Calculated properties

unmodified Cu2O (111) surface, ordered monolayer of the thiol C6H5F9S (R-SH → RS* + H*, R = 1H,1H,2H,2H-perfluorohexyl, H* on a surface anion), 1-molecule cell, 1.61 molecules/nm²
functional: BEEF-vdW on rev-vdW-DF2 geometries
remark: this kind of calculation missed its lab check; such changes were mostly too negative; a non-stoichiometric surface may be more stable; includes a rearrangement of the surface
ΔWF upon coating (vacuum-level offset, band bending not included): -1.01 eV

monoclinic HfO2 in P21/c, F on O's site next to interstitial H, on the O site with 3 Hf neighbours at a mean 2.08 Å, net spin 0 μB at charge 0 and 1 μB at charge -1
functional: DD-r2SCAN + one-dimensional multiphonon theory with HSE06 coupling
remark: one charge is never the lowest (negative U); from an extrapolated curve; such values missed their lab check badly, and real capture can be far faster
σn(T = 300 K) for direct multiphonon capture of an electron at a defect of charge 0: 9.9e-15 cm²

wz-CoO(0001) with 5.7 bridging OH nm⁻², as a model of the native oxide on cobalt, reaction HfCl4 → HfCl3* + Cl*, 1.40 nm² slab cell, gas phase at 10 Pa
functional: transition-state theory on optB88-vdW//r2SCAN+rVV10
remark: r2SCAN+rVV10 missed its lab check on sticking probabilities; includes a rearrangement of the surface; this method nearly closes the oxide's gap
log₁₀ of the net reaction rate per surface site (s⁻¹) at 150 °C, side reactions ignored: 4.1
log₁₀ of the net reaction rate per surface site (s⁻¹) at 250 °C, side reactions ignored: 3.8
log₁₀ of the net reaction rate per surface site (s⁻¹) at 350 °C, side reactions ignored: 3.5
log₁₀ of the net reaction rate per surface site (s⁻¹) at 450 °C, side reactions ignored: 3.1

interstitial Cu at the Σ19 (331)[1-10] symmetric tilt grain boundary in diamond-cubic Si, charge +1, one solute atom per 0.97 nm²
functional: DD-PBE0
remark: not checked against measurements; no finite-size charge correction
E_seg at the most stable segregation site, relative to an interstitial site in bulk Si (negative if bound): -0.24 eV

Ge, substitutional tantalum impurity, RTA at 300 K, q = -1, S = 2/2, n_def = 1×10²⁰ cm⁻³, without phonon–carrier scattering
functional: HSE06 (partly with r2SCAN force constants) + T-matrix and Boltzmann transport
remark: the same calculation in r2SCAN missed its lab check on dopants that give free carriers; leaves out scattering by the defect's spin or reorientation; from a small supercell, whose images affect the defect strongly
50% accumulation frequency of the lattice thermal conductivity: 0.97 THz
phonon MFP at 50% thermal conductivity accumulation: 810 nm

perovskite modification of SrTiO3, (001) film at +3% biaxial strain, space group Ima2
functional: r2SCAN+rVV10
remark: not checked against measurements
strain energy relative to the unstrained cell: 72.8 meV per formula unit
average biaxial stress (+ tensile, − compressive): 5.9 GPa

the reaction Al(N(CH3)2)2* + ScI3* → Al(N(CH3)2)2I* + ScI2* on Al/Sc-terminated Al3Sc(111)
functional: rev-vdW-DF2
Sc-I bond length in the transition state (breaking bond): 4.34 Å
Al-I bond length in the transition state (forming bond): 3.02 Å
TS imaginary mode frequency with a frozen slab (absolute value): 13 cm-1
ZPE correction to Ea,fwd: 0.01 eV

CH3NH adsorbed on Mo/N-terminated β-Mo2N(001)
functional: rev-vdW-DF2
remark: this method missed its lab check
ΔE_form with CH4, NH3 and H2 gases as the energy reference: -0.17 eV